First-principles data

stannite CdCu₂GeSe₄ (I4̄2m, #121), neutral Se vacancy (V_Se), 32-atom supercell, elemental reference states | GGA-PBEsol | E_f: 1.87 eV
BiSbTe2 (P3m1), neutral Te vacancy (site 1 of 6), 36-atom cell, from the pure elements | PBE+D3(BJ) (remark: doubtful) | E_f: 1.93 eV
PtVSi (F4̄3m, #216), neutral vanadium vacancy (Vac_V), 24-atom supercell, elemental reference states | r2SCAN+rVV10 (remark: doubtful: it includes the strain energy of another functional's geometry) | E_f: 0.91 eV
2H-WS2 (P63/mmc), neutral W vacancy, 24-atom cell, W-rich | rev-vdW-DF2 | E_f: 6.21 eV